Computed values

## ScCu3S3 (space group R-3)
HSE06 results
computed VBM–CBM gap: 1.95 eV
expt.: ScCu3S3 (trigonal, P-3): band gap 1.86 eV (thermal gap from conductivity)

## RbPuO6Se (space group P1)
HSE06 results
computed VBM–CBM gap: 2.97 eV

## Cs2GeI4 (space group I4/mmm)
r2SCAN+rVV10 results
computed VBM–CBM gap: 1.04 eV

## TiPaBr6 (space group C2/m)
HSE06 results
computed VBM–CBM gap: 2.24 eV

## ordered W0.5Mo0.5O3 (space group R3m)
GW (G₀W₀@r2SCAN) results
computed VBM–CBM gap: 3.56 eV

## InNiSr3O6 (space group C2/c)
HSE06 results
computed VBM–CBM gap: 2.29 eV

## C6H12Ga4O18P6 (space group P-1)
HSE06 results
computed VBM–CBM gap: 6.71 eV

## Sn2Ti6N (space group Fm-3m)
r²SCAN results
computed VBM–CBM gap: 0.00 eV

## ScZn2CsBr8 (space group R-3)
HSE06 results
computed VBM–CBM gap: 3.56 eV

## SnHgAg2Te2Se2 (space group Fmm2)
HSE06 results
computed VBM–CBM gap: 0.15 eV

## Ga2InRbCl8 (space group P-3)
r2SCAN+rVV10 results
computed VBM–CBM gap: 3.88 eV

## BiTlLi2Br6 (space group R-3)
HSE06 results
computed VBM–CBM gap: 3.50 eV

## MgV2O10P2 (space group P1)
HSE06 results
computed VBM–CBM gap: 2.50 eV

## C15H6F4INO (space group P21)
HSE06 results
computed VBM–CBM gap: 3.71 eV

## AmMnS3 (space group Pnma)
r²SCAN results
computed VBM–CBM gap: 0.00 eV

## NaH2PO2 (space group C2/m)
HSE06 results
computed VBM–CBM gap: 6.71 eV

## Cu3RhCa2 (space group R-3m)
r²SCAN results
computed VBM–CBM gap: 0.00 eV

## AuAgRbBr6 (space group P1)
HSE06 results
computed VBM–CBM gap: 1.03 eV

## TiMoN2 (space group Pmmn)
HSE06 results
computed VBM–CBM gap: 0.00 eV

## V2GaO5 (space group P-1)
r2SCAN+U results
computed VBM–CBM gap: 0.12 eV

## CoTi4C2 (space group Cmcm)
r²SCAN results
computed VBM–CBM gap: 0.00 eV

## AsTeS2 (space group P1)
HSE06 results
computed VBM–CBM gap: 1.51 eV

## K2Pd(CN)4 (space group P21/c)
r²SCAN results
computed VBM–CBM gap: 4.26 eV

## AcZn3K2F12 (space group R-3m)
HSE06 results
computed VBM–CBM gap: 0.00 eV

## C22H34MnN6O12 (space group P-1)
HSE06 results
computed VBM–CBM gap: 2.70 eV

## C15H14F3N3O3 (space group P-1)
HSE06 results
computed VBM–CBM gap: 3.76 eV

## C12H16O2 (space group P21/c)
HSE06 results
computed VBM–CBM gap: 5.03 eV

## Bi3Sr5H (space group I4/mcm)
r2SCAN+rVV10 results
computed VBM–CBM gap: 0.74 eV

## K2TlF3 (space group C2/m)
HSE06 results
computed VBM–CBM gap: 4.96 eV

## Al2Ni3Ti (space group P4/mmm)
r²SCAN results
computed VBM–CBM gap: 0.00 eV

## VK3O3Se (space group P21/m)
HSE06 results
computed VBM–CBM gap: 3.94 eV

## LiN3O4·2H2O (space group C2/c)
HSE06 results
computed VBM–CBM gap: 4.76 eV